Relaxed structures from a DFT study of interstitial Li at the As core of the 90° Shockley partial in BAs (F-43m)

They can include metastable forms and reference structures, such as a clean host or a free molecule. Learned potentials proposed many of the starting structures, and made any amorphous part.

The defect in the dipole's cell (As288B288Li, charge -2, net moment 1 μB), relaxed in r2SCAN:
577
Lattice="16.5858 -16.6472 0.0114 18.557 16.6472 -0.0169 0 0 13.5337" pbc="T T T"
As 17.335 -14.21 0.031
B 19.243 -13.494 0.028
As 13.266 -11.475 0.017
As 19.153 -11.422 0.02
B 15.224 -10.755 0.019
B 21.068 -10.697 0.013
As 9.267 -8.699 0.016
As 15.194 -8.67 0.016
As 21.042 -8.642 0.011
B 17.155 -7.971 0.015
As 17.178 -5.894 0.016
As 22.993 -5.904 0.003
B 7.256 -5.173 0.012
B 13.259 -5.186 0.011
B 19.142 -5.198 0.013
B 24.934 -5.248 0.011
As 30.685 -3.274 0.034
As 24.985 -3.2 0.015
As 7.194 -3.08 0.006
As 13.339 -3.096 0.013
As 19.226 -3.125 0.015
B 26.917 -2.573 0.038
B 3.226 -2.429 0.03
B 15.352 -2.421 0.014
B 21.192 -2.43 0.01
As 21.354 -0.355 0.014
As 32.378 -0.397 0.016
As 15.564 -0.345 0.028
B 30.413 0.217 0.006
B 17.546 0.347 0.014
B 23.321 0.329 0.002
B 1.02 0.35 0.05
As 29.966 2.316 0.021
As 17.773 2.42 0.015
As 23.634 2.398 0.022
As 6.491 2.492 0.009
As 12.055 2.554 0.026
B 19.756 3.12 0.016
B 31.924 3.092 0.002
B 13.991 3.175 0.012
As 14.069 5.225 0.009
As 19.871 5.194 0.011
As 25.788 5.16 0.024
B 27.803 5.816 0.01
B 16.013 5.897 0.008
B 21.851 5.885 0.014
As 16.052 7.955 0.008
As 21.894 7.967 0.009
B 12.193 8.637 0.007
B 17.992 8.656 0.006
B 23.864 8.661 0.01
As 12.192 10.673 0.015
As 17.983 10.725 0.006
As 23.856 10.754 0.005
B 14.126 11.341 0.014
B 19.919 11.431 0.006
As 19.851 13.506 0.008
B 15.97 14.16 0.007
As 27.069 -0.552 0.13
As 3.01 -0.337 0.076
B 6.747 0.395 0.081
B 25.674 3.072 0.053
B 11.599 0.569 0.302
B 9.948 0.565 0.996
As 9.321 2.543 1.528
As 10.304 -3.012 1.593
B 7.361 5.978 1.644
As 14.404 -14.235 1.716
B 16.33 -13.508 1.716
As 16.231 -11.437 1.711
As 22.04 -11.39 1.696
B 12.242 -10.805 1.708
B 18.168 -10.732 1.709
As 12.228 -8.69 1.7
As 18.135 -8.66 1.706
As 23.932 -8.637 1.678
B 8.282 -7.973 1.71
B 14.204 -7.981 1.709
B 20.077 -7.958 1.703
B 25.875 -7.989 1.692
As 25.879 -5.957 1.697
As 14.226 -5.884 1.709
As 20.098 -5.893 1.703
As 8.289 -5.845 1.698
B 27.812 -5.301 1.722
B 16.21 -5.199 1.709
B 22.047 -5.208 1.697
B 10.279 -5.133 1.651
As 27.817 -3.268 1.737
As 4.251 -3.101 1.722
As 16.292 -3.119 1.714
As 22.119 -3.141 1.699
B 29.724 -2.562 1.704
B 24.071 -2.477 1.702
B 6.206 -2.365 1.733
B 12.385 -2.359 1.687
B 18.28 -2.428 1.709
As 29.487 -0.529 1.668
As 18.451 -0.352 1.717
As 24.198 -0.392 1.691
B 20.43 0.345 1.707
B 33.267 0.331 1.71
B 14.686 0.36 1.731
As 26.693 2.291 1.717
As 14.887 2.436 1.706
As 20.696 2.416 1.714
As 3.644 2.456 1.713
B 28.845 2.94 1.702
B 16.847 3.121 1.708
B 22.714 3.1 1.726
B 5.518 3.2 1.692
B 11.171 3.309 1.687
As 28.811 5.087 1.694
As 16.954 5.192 1.702
As 22.825 5.183 1.712
As 11.198 5.313 1.693
B 13.136 5.934 1.697
B 18.914 5.891 1.703
B 24.826 5.857 1.724
As 13.158 7.97 1.7
As 18.96 7.966 1.7
As 24.861 7.965 1.707
B 15.095 8.642 1.704
B 20.917 8.666 1.7
As 15.086 10.689 1.708
As 20.911 10.748 1.699
B 17.004 11.411 1.699
B 22.865 11.459 1.699
As 16.94 13.479 1.699
B 18.848 14.196 1.699
As 18.644 16.287 1.709
As 12.723 -0.287 1.772
B 26.18 0.251 1.789
B 3.98 0.377 1.777
As 6.044 -0.264 1.873
As 9.844 -0.239 3.031
B 9.406 -2.302 3.293
B 8.346 3.285 3.251
As 8.327 5.308 3.314
As 17.332 -14.208 3.411
B 19.241 -13.49 3.411
As 13.278 -11.463 3.4
As 19.15 -11.424 3.402
B 15.231 -10.75 3.401
B 21.069 -10.714 3.394
As 9.273 -8.697 3.397
As 15.2 -8.668 3.399
As 21.039 -8.657 3.392
B 11.244 -7.966 3.388
B 17.158 -7.971 3.398
B 22.97 -7.968 3.377
As 17.181 -5.895 3.398
As 22.978 -5.926 3.387
As 11.255 -5.845 3.371
B 24.92 -5.294 3.385
B 13.25 -5.168 3.402
B 19.143 -5.2 3.396
B 7.31 -5.114 3.4
As 24.942 -3.269 3.388
As 30.656 -3.213 3.405
As 13.307 -3.071 3.412
As 19.227 -3.128 3.396
As 7.302 -2.976 3.395
B 26.855 -2.595 3.442
B 3.208 -2.431 3.406
B 15.336 -2.413 3.411
B 21.191 -2.439 3.393
As 21.348 -0.364 3.393
As 32.346 -0.384 3.388
As 2.986 -0.339 3.423
B 17.537 0.348 3.427
B 23.307 0.296 3.385
B 30.363 0.282 3.357
B 1.013 0.353 3.406
B 11.785 0.393 3.446
As 29.976 2.35 3.381
As 17.773 2.421 3.404
As 23.689 2.361 3.416
As 12.017 2.482 3.375
As 6.468 2.562 3.398
B 25.795 2.996 3.439
B 13.964 3.139 3.394
B 19.756 3.12 3.402
B 31.924 3.106 3.382
As 25.826 5.119 3.418
As 14.055 5.204 3.389
As 19.874 5.197 3.395
B 27.827 5.821 3.393
B 16.004 5.883 3.393
B 21.857 5.891 3.397
B 10.247 5.977 3.376
As 16.047 7.945 3.391
As 10.25 8.003 3.384
As 21.903 7.979 3.391
B 12.195 8.646 3.39
B 17.987 8.652 3.391
B 23.88 8.683 3.392
As 12.192 10.68 3.397
As 17.978 10.723 3.389
As 23.885 10.79 3.387
B 14.114 11.38 3.396
B 19.913 11.428 3.388
As 19.842 13.502 3.388
B 15.959 14.176 3.387
As 15.537 -0.338 3.451
As 26.621 -0.586 3.615
B 6.931 0.566 3.697
B 8.573 0.561 4.405
As 9.185 2.528 4.929
As 10.292 -3.012 5.044
As 24.276 -0.526 4.98
B 7.368 5.964 5.032
As 14.396 -14.232 5.1
B 16.326 -13.512 5.103
As 16.23 -11.438 5.097
As 22.036 -11.382 5.094
B 12.273 -10.764 5.091
B 18.166 -10.735 5.095
As 12.247 -8.668 5.081
As 18.132 -8.664 5.091
As 23.936 -8.642 5.066
B 8.284 -7.977 5.09
B 14.216 -7.968 5.089
B 20.073 -7.966 5.086
B 25.873 -7.975 5.084
As 8.29 -5.852 5.087
As 14.236 -5.88 5.088
As 20.091 -5.904 5.087
As 25.876 -5.943 5.09
B 27.816 -5.3 5.1
B 16.218 -5.198 5.09
B 22.036 -5.226 5.08
B 10.274 -5.134 5.069
As 27.808 -3.269 5.115
As 22.099 -3.173 5.083
As 4.232 -3.118 5.088
As 16.305 -3.121 5.093
B 24.041 -2.545 5.074
B 29.679 -2.51 5.083
B 6.166 -2.368 5.085
B 12.336 -2.353 5.125
B 18.293 -2.427 5.091
As 18.484 -0.353 5.102
As 29.523 -0.415 5.064
B 20.459 0.345 5.089
B 33.268 0.335 5.083
B 3.86 0.374 5.126
As 26.972 2.33 5.117
As 14.868 2.435 5.096
As 20.71 2.417 5.088
As 3.638 2.463 5.094
B 16.838 3.116 5.09
B 22.729 3.098 5.086
B 28.948 3.064 5.09
B 5.52 3.22 5.095
B 11.121 3.182 5.062
As 11.169 5.242 5.064
As 16.951 5.189 5.084
As 22.831 5.182 5.084
As 28.871 5.153 5.081
B 13.115 5.901 5.078
B 18.911 5.889 5.083
B 24.832 5.857 5.087
As 13.145 7.95 5.078
As 18.959 7.963 5.08
As 24.863 7.964 5.08
B 15.086 8.634 5.079
B 20.915 8.663 5.08
As 15.08 10.689 5.077
As 20.907 10.742 5.077
B 17 11.413 5.078
B 22.857 11.45 5.076
As 16.939 13.484 5.077
B 18.852 14.198 5.081
As 18.663 16.291 5.086
As 5.808 -0.284 5.175
As 12.489 -0.262 5.248
B 27.545 0.289 5.191
B 14.565 0.366 5.154
As 8.679 -0.266 6.408
B 9.138 -2.331 6.667
B 23.439 0.303 6.737
As 23.72 2.37 6.747
B 8.343 3.264 6.663
As 8.318 5.292 6.719
As 17.333 -14.209 6.798
B 19.242 -13.493 6.797
As 13.278 -11.46 6.788
As 19.152 -11.422 6.788
B 15.232 -10.747 6.79
B 21.068 -10.697 6.782
As 9.276 -8.694 6.784
As 15.2 -8.664 6.785
As 21.041 -8.644 6.779
B 11.25 -7.976 6.771
B 17.159 -7.968 6.784
B 22.976 -7.954 6.762
As 11.269 -5.866 6.754
As 17.182 -5.891 6.785
As 22.991 -5.907 6.772
B 24.933 -5.252 6.784
B 7.258 -5.172 6.777
B 13.262 -5.183 6.779
B 19.146 -5.198 6.782
As 24.972 -3.207 6.786
As 30.657 -3.223 6.762
As 7.195 -3.079 6.772
As 13.341 -3.094 6.781
As 19.233 -3.124 6.784
B 26.91 -2.59 6.821
B 3.227 -2.427 6.794
B 15.355 -2.42 6.783
B 21.205 -2.437 6.777
As 21.416 -0.365 6.754
As 32.364 -0.384 6.772
As 3.014 -0.335 6.839
As 15.567 -0.345 6.797
B 17.552 0.346 6.784
B 30.405 0.274 6.766
B 1.026 0.353 6.81
B 6.748 0.396 6.848
As 29.983 2.346 6.79
As 17.774 2.419 6.779
As 6.491 2.493 6.776
As 12.054 2.554 6.794
B 25.803 3.012 6.765
B 19.756 3.118 6.773
B 31.928 3.108 6.785
B 13.988 3.176 6.778
As 25.83 5.13 6.762
As 14.068 5.226 6.774
As 19.872 5.194 6.773
B 27.83 5.826 6.769
B 16.012 5.896 6.772
B 21.852 5.885 6.77
B 10.244 5.957 6.753
As 10.249 7.991 6.759
As 16.052 7.952 6.768
As 21.895 7.968 6.77
B 12.193 8.637 6.769
B 17.991 8.657 6.77
B 23.865 8.665 6.768
As 12.191 10.673 6.775
As 17.983 10.726 6.768
As 23.857 10.757 6.767
B 14.114 11.371 6.758
B 19.919 11.433 6.77
As 19.852 13.507 6.772
B 15.958 14.173 6.764
As 27.13 -0.58 6.985
B 11.598 0.569 7.069
B 9.947 0.566 7.764
As 9.321 2.543 8.296
As 23.933 -8.634 8.448
B 10.279 -5.132 8.419
As 10.304 -3.012 8.36
As 29.499 -0.552 8.414
B 22.726 3.094 8.441
B 7.361 5.98 8.413
As 15.088 10.686 8.449
As 14.405 -14.236 8.486
B 16.331 -13.508 8.49
As 16.232 -11.436 8.481
As 22.04 -11.389 8.464
B 12.243 -10.804 8.479
B 18.169 -10.73 8.479
As 12.229 -8.689 8.47
As 18.138 -8.658 8.475
B 8.282 -7.971 8.473
B 14.205 -7.979 8.478
B 20.08 -7.954 8.472
B 25.873 -7.983 8.465
As 14.228 -5.883 8.478
As 20.104 -5.888 8.473
As 25.879 -5.949 8.474
As 8.289 -5.844 8.464
B 27.82 -5.324 8.489
B 16.212 -5.198 8.478
B 22.055 -5.2 8.468
As 27.829 -3.305 8.507
As 4.251 -3.102 8.488
As 16.297 -3.117 8.482
As 22.135 -3.132 8.473
B 29.727 -2.586 8.464
B 24.092 -2.464 8.479
B 6.206 -2.365 8.5
B 12.385 -2.359 8.454
B 18.288 -2.426 8.477
As 18.476 -0.352 8.476
As 24.271 -0.39 8.474
As 12.723 -0.286 8.538
B 20.475 0.344 8.459
B 33.279 0.331 8.455
B 3.981 0.378 8.543
B 14.685 0.361 8.497
As 26.7 2.309 8.496
As 14.887 2.437 8.472
As 20.709 2.416 8.456
As 3.644 2.457 8.48
B 28.847 2.938 8.477
B 16.847 3.122 8.471
B 5.519 3.201 8.46
B 11.17 3.309 8.454
As 28.816 5.087 8.467
As 16.954 5.193 8.465
As 22.829 5.181 8.454
As 11.198 5.313 8.46
B 13.136 5.934 8.462
B 18.914 5.891 8.464
B 24.829 5.862 8.451
As 13.159 7.968 8.463
As 18.96 7.966 8.463
As 24.861 7.968 8.453
B 15.095 8.64 8.456
B 20.918 8.666 8.462
As 20.911 10.747 8.463
B 17.005 11.409 8.457
B 22.865 11.459 8.462
As 16.942 13.477 8.452
B 18.849 14.195 8.459
As 18.651 16.288 8.464
As 6.044 -0.264 8.64
B 26.221 0.272 8.555
As 9.843 -0.239 9.798
B 8.346 3.284 10.018
B 22.979 -7.951 10.147
As 11.253 -5.847 10.139
As 30.691 -3.275 10.144
B 9.405 -2.302 10.06
As 32.378 -0.399 10.134
B 30.403 0.218 10.125
As 12.018 2.481 10.141
B 25.677 3.083 10.138
As 8.327 5.306 10.082
B 27.805 5.818 10.15
B 10.246 5.975 10.143
As 23.884 10.788 10.15
B 14.129 11.339 10.142
B 15.975 14.159 10.145
As 17.336 -14.209 10.179
B 19.244 -13.488 10.179
As 13.265 -11.481 10.169
As 19.153 -11.42 10.17
B 15.224 -10.758 10.171
B 21.073 -10.708 10.162
As 9.267 -8.697 10.164
As 15.196 -8.674 10.167
As 21.046 -8.647 10.161
B 11.239 -7.97 10.155
B 17.157 -7.972 10.166
As 17.183 -5.894 10.166
As 22.997 -5.9 10.158
B 13.248 -5.17 10.169
B 19.147 -5.195 10.164
B 24.939 -5.242 10.165
B 7.308 -5.114 10.166
As 24.998 -3.19 10.172
As 13.307 -3.071 10.178
As 19.235 -3.123 10.165
As 7.301 -2.976 10.162
B 26.927 -2.551 10.196
B 3.207 -2.433 10.172
B 15.336 -2.413 10.176
B 21.203 -2.428 10.162
As 27.129 -0.507 10.23
As 21.377 -0.353 10.161
As 2.985 -0.34 10.189
As 15.542 -0.338 10.213
B 17.545 0.349 10.184
B 23.348 0.329 10.156
B 1.012 0.351 10.169
B 11.784 0.393 10.213
As 29.95 2.296 10.158
As 17.777 2.422 10.163
As 23.642 2.399 10.151
As 6.468 2.561 10.166
B 13.966 3.14 10.16
B 19.763 3.119 10.154
B 31.91 3.083 10.161
As 14.056 5.205 10.155
As 19.876 5.197 10.154
As 25.79 5.166 10.154
B 16.005 5.885 10.156
B 21.858 5.889 10.15
As 16.046 7.947 10.153
As 10.251 8 10.152
As 21.903 7.977 10.151
B 12.197 8.635 10.158
B 17.988 8.651 10.155
B 23.88 8.68 10.15
As 12.198 10.664 10.165
As 17.978 10.721 10.152
B 19.913 11.427 10.153
As 19.84 13.501 10.152
B 6.93 0.565 10.465
B 8.572 0.56 11.172
As 9.185 2.526 11.696
As 12.228 -8.69 11.848
As 23.937 -8.64 11.832
B 25.873 -7.974 11.849
B 22.052 -5.198 11.849
B 10.271 -5.135 11.836
As 10.291 -3.012 11.81
As 29.715 -0.678 11.817
B 33.274 0.321 11.849
B 28.855 2.998 11.847
B 11.122 3.18 11.828
As 28.807 5.108 11.847
As 11.171 5.24 11.83
B 13.116 5.899 11.846
B 18.914 5.887 11.849
B 7.368 5.965 11.798
As 13.147 7.948 11.849
As 18.959 7.962 11.847
As 24.855 7.972 11.848
B 15.089 8.627 11.847
B 20.916 8.659 11.846
As 15.086 10.677 11.846
As 20.906 10.739 11.844
B 17.004 11.406 11.846
B 22.857 11.445 11.843
As 16.944 13.476 11.845
B 18.854 14.194 11.848
As 14.4 -14.245 11.864
B 16.328 -13.515 11.869
As 16.229 -11.441 11.863
As 22.037 -11.382 11.861
B 12.241 -10.803 11.857
B 18.168 -10.733 11.861
As 18.135 -8.66 11.858
B 8.278 -7.977 11.857
B 14.205 -7.983 11.856
B 20.079 -7.956 11.853
As 8.287 -5.852 11.854
As 14.229 -5.889 11.854
As 20.102 -5.889 11.854
As 25.881 -5.941 11.855
B 27.82 -5.31 11.867
B 16.213 -5.202 11.856
As 27.838 -3.284 11.877
As 4.23 -3.121 11.855
As 16.302 -3.123 11.858
As 22.129 -3.132 11.854
B 29.773 -2.668 11.854
B 24.084 -2.465 11.859
B 6.164 -2.369 11.852
B 12.335 -2.353 11.891
B 18.29 -2.427 11.855
As 18.479 -0.352 11.862
As 24.238 -0.392 11.86
As 5.806 -0.285 11.943
B 26.179 0.24 11.905
B 20.451 0.349 11.851
B 3.856 0.372 11.894
B 14.567 0.367 11.917
As 14.872 2.436 11.861
As 20.694 2.422 11.853
As 26.545 2.376 11.86
As 3.639 2.462 11.861
B 16.843 3.118 11.854
B 22.698 3.115 11.852
B 5.521 3.219 11.862
As 16.952 5.191 11.85
As 22.816 5.193 11.85
B 24.814 5.872 11.854
As 18.666 16.288 11.854
As 12.49 -0.262 12.013
Li 28.248 0.906 12.193
As 8.678 -0.266 13.175
B 9.138 -2.331 13.434
B 8.343 3.263 13.43
B 11.243 -7.982 13.537
B 22.976 -7.952 13.526
As 11.266 -5.869 13.519
As 8.319 5.291 13.485
B 10.245 5.954 13.518
As 10.25 7.986 13.523
